Calculated properties

With r2SCAN on HSE06 geometries, we obtain for a vacancy on the N sublattice in β-Si₃N₄ (charge 0, spin 1/2, on the N site with 3 Si at a mean 1.73 Å, about Cs symmetry, nucleus: N with 3 Si at 1.73 to 1.74 Å, 1.74 Å from the atom with the most spin, mean of 2 alike) (remark: in a test radical the isotropic part was over 25% off the all-electron value) an a_iso(¹⁴N) of 19.3 MHz and a nitrogen-14 anisotropic hyperfine parameter (A∥ − a)/2 of 2.27 MHz.